Ga4 Ge1 P2 Se1 (I-42m) by PBEsol => formation energy per atom -0.3 eV/atom
Pb1 Sr2 Te4 Zn1 (P2/m) by HISS+SOC => computed minimum vertical band gap 1.468 eV
Hf2 O7 Pb3 (I4/mmm) by WC => volume per atom 15 Å³/atom
TaNbAsSb (Pmm2) by PET-OMAD-S (machine-learned potential) => frequency of the lowest Γ-point optical mode (negative values denote imaginary frequencies) 52.13 1/cm